First-principles data

| Compound | Symmetry | Case | Theory | Calculated direct gap Eg,dir [eV] | measured |
|---|---|---|---|---|---|
| lonsdaleite silicon | - | - | WC | 0.923 | Si (Fd-3m): smallest direct gap 3.5 eV (298 K, at zone centre) |
| KLiHI | P4mm | - | GW (G0W0 from PBE) | 5.802 | - |
| NaBiZr2O6 | R3 | -2% biaxial strain in the (10-10) plane | DFT-PBEsol | 3.065 | - |
| InGa2PAs2 | Imm2 | - | HSE06@PBE | 1.064 | - |